DFT results

PBEsol run on Li₂Ga₂S₃Te (space group C2) finished: mean distance d_avg of the 4 nearest atoms from the Li site = 2.507 Å
HSE06 run on A15 V₃Sn (space group Pm3̄n) finished: lowest zone-centre optic mode frequency (negative when imaginary) = 92.81 cm-1
HISS run on C₇H₄Cl₂O (space group P2₁), +3% biaxial strain in (001), no Poisson relaxation finished: theoretical band gap Eg = 4.29 eV
PBEsol run on AgBiSiSe₄ (space group I4̄) finished: V/N = 26.4 Å^3/atom
TM run on FrKGaAgCl6 (space group F-43m) finished: photon energy at which the absorption coefficient reaches 10 μm⁻¹ = 3.203 eV, reflectivity at 589 nm = 13.35 %, real part of the complex refractive index at 589 nm = 2.148, optical constant k at λ = 589 nm = 0.073, real part of the complex refractive index at 193 nm = 2.131, optical constant k at λ = 193 nm = 0.549
PBEsol run on SrCa₃Ir₂Ag₂N₂ (space group Fmmm) finished: formation enthalpy = -0.57 eV/atom
HSE06 run on KUCuS₃ (space group Cmcm) (remark: doubtful) finished: theoretical band gap Eg = 2.16 eV
PBEsol run on SiSn (space group I-4), -0.8% biaxial strain in the (001) plane finished: theoretical direct gap Eg,dir = 0.779 eV
MACE-MPA-0 (machine-learned potential) run on SiAl₂C (space group R3̄m) (remark: without LO-TO splitting) finished: highest optical phonon frequency at Γ = 501 cm-1
PBEsol run on BaLiZnAl (space group R3m) finished: theoretical band gap Eg = 0.00 eV
HSE06 run on delafossite PdCoO2 (space group R-3m), +2% uniaxial strain along [0001] finished: V/N = 10.3 Å^3/atom
r²SCAN run on TiNiAl4 (space group F222) finished: V/N = 14.8 Å^3/atom
optPBE-vdW run on CuAuInAlTe₄ (space group I4̄), ε_biax = -0.8% in the (110) plane finished: theoretical band gap Eg = 0.00 eV
rev-vdW-DF2 run on GaAl₄B₃N₈ (space group P3m1) finished: reciprocal of the direction-averaged inverse hole effective mass = 0.540 m_0
r2SCAN+D3(BJ) run on CuBi (space group Pmma), ε_biax = +2% in the (001) plane finished: ΔE vs. the undeformed cell = 7.952 meV atom⁻¹, average in-plane stress (tensile positive) = 3.034 GPa
HSE06 run on Y₂FeAu (space group P4/mmm) finished: DOS spin polarization near EF = 21.97 %
r²SCAN run on InAlAsSb (space group Pmc2₁) finished: VRH shear modulus G = 30.47 GPa, Young's modulus (Voigt–Reuss–Hill average) = 77.52 GPa, ν (Hill average) = 0.272, Vickers hardness (empirical model) = 4.601 GPa, polycrystalline longitudinal sound velocity = 4.455 km s⁻¹
LDA run on Ta₂NbRu₃ (space group P4/mmm), at 5 GPa finished: density of states within about 0.2 eV of the Fermi energy = 0.721 states/eV per atom
rSCAN run on RbK₃I₄ (space group Cmmm), keeping the RbTl₃I₄ lattice finished: theoretical band gap Eg = 4.42 eV
rev-vdW-DF2 run on PtTaSe4 (space group C2/m) finished: formation enthalpy = -0.46 eV/atom
r2SCAN+D3(BJ)+SOC run on S2As2O9 (space group P21/c), at 1 GPa (remark: doubtful: the result may have an error that comes from the set-up or the analysis) finished: electron effective mass = 1.78 m_0
vdW-DF-cx run on Ga2Te2ClBr (space group Cm), on the lattice of Al2Te2ClBr finished: electron effective mass = 0.39 m_0
SevenNet-0 (machine-learned potential) run on HfIrAg (space group Cmcm) (remark: doubtful: it relaxed to a cell whose proportions differ from the given one's by over 8%) finished: VRH shear modulus G = 20.91 GPa, Young's modulus (Voigt–Reuss–Hill average) = 60.00 GPa, ν (Hill average) = 0.435, polycrystalline longitudinal sound velocity = 3.479 km s⁻¹, aggregate shear-wave velocity VS = 1.182 km s⁻¹, Debye characteristic temperature from elastic data = 153.6 K
PET-OMat-S (machine-learned potential) run on Cr₂TaNbC₄ (space group Imma), ordered, space group Imma, 62% unlike pairs (remark: not the ground state) finished: B0 = 228 GPa